Calculated properties

## the transition state of the gas-phase protolysis Mo(CH2CHCH2)4 + HCl → Mo(CH2CHCH2)3Cl + CH3CHCH2, singlet path, step 2 of 2
ωB97X-D3(BJ) results
H-C distance (bond that the reaction forms): 1.10 Å
H-C Mayer bond order (bond that the reaction forms): 0.92

## Ge(111), with one H on each top Ge atom, etch step (*Ge)2Ge(OH)2 + H2O(g) + NH3(g) → (*Ge)Ge(OH)3 + *GeH + NH3(g) (H2O breaking the Ge-Ge back bond, with NH3 as the proton's relay; once the site has reacted with 1 H2O), 1.25 nm² cell
HSE06-D3(BJ)//r2SCAN+rVV10 results
remark: r2SCAN+rVV10 missed its lab check on barriers; a higher saddle may lie on the way; the saddle covers only a later part of the step
activation barrier (from the adsorbed state): 2.11 eV
transition-state energy (relative to the separated reactants): 1.16 eV

## a-HfO2/a-InGa3Zn2O8 stack, Sn on Ga's site with added H (charge +2; 2.3 Å into the amorphous InGa3Zn2O8 from the interface; nearest its centre are O at 1.3 Å, O at 1.8 Å and O at 2.2 Å) in a stack
PBEsol on HSE06 geometries results
remark: atoms' shifts narrowly missed their lab check; one small model of the interface; includes a wider rearrangement of the stack; atoms move off their sites
initial-state O 1s binding-energy shift caused by the defect (one atom 3.8 Å from the defect's centre): 0.39 eV
initial-state O 1s binding-energy shift caused by the defect (one atom 4.2 Å from the defect's centre): 0.12 eV
initial-state Ga 2p binding-energy shift caused by the defect (one atom 4.4 Å from the defect's centre): -0.09 eV
initial-state O 1s binding-energy shift caused by the defect (one atom 4.4 Å from the defect's centre): -0.11 eV
initial-state O 1s binding-energy shift caused by the defect (one atom 4.5 Å from the defect's centre): 0.36 eV

## α-quartz SiO2(10-10) with 7.6 vicinal silanols per nm², etch step (*O)3Si(OH) + HF(g) + H2O(g) → (*O)2SiF(OH) + *OH + H2O(g) (HF breaking the Si-O back bond, with H2O as the proton's relay), 1.31 nm² cell
HSE06-D3(BJ)//r2SCAN+rVV10 with a ωB97M-V cluster correction results
remark: not checked against measurements; a better way to the gas may need less
desorption energy of the gaseous product: 0.44 eV